Computed values

Within r2SCAN+U, Rb2LiCoF6 [Fm-3m] is found to have an energy to give off F2 of 4.26 eV per molecule and a mass that the first step gives off as F2 of 5.4 %.
Within r2SCAN+rVV10, CaNb2N4 [Pc] is found to have a density of 4.85 g/cm³, an energy above competing phases of 10 meV/atom and a cohesive energy of 6.25 eV/atom.